Computed values

[ωB97M-V//r2SCAN+rVV10] SiMe4 adsorbed on hydroxylated β-Ga2O3(010), with 5.8 terminal OH and 5.8 bridging OH per nm², coverage 0.73 × 10¹⁴ cm⁻², molecular state (remark: not checked against measurements): adsorption energy E_ads (negative = exothermic) = -0.54 eV
[PW6B95-D3(BJ)//ωB97X-D3(BJ)] homogeneous gas-phase protolytic reaction between GeH₃OH and H₂O producing GeH₂(OH)₂ and H₂: heat of reaction ΔH at 298 K = -34.6 kJ mol⁻¹
[rev-vdW-DF2] H/WC(0001) (W-terminated, clean), single adatom (remark: not checked against measurements): ΔE_ads from the free atom (negative = exothermic) = -3.450 eV
[r2SCAN with semicore states] amorphous Ga-Zn oxide (Ga:Zn = 5:1), O atom (bonded to 3 Ga at 1.86 to 1.89 Å), defect-free, quenched sample 8 (remark: such values missed their lab check; a learned potential made the glass): ¹⁷O quadrupole coupling constant (C_Q) = 5.58 MHz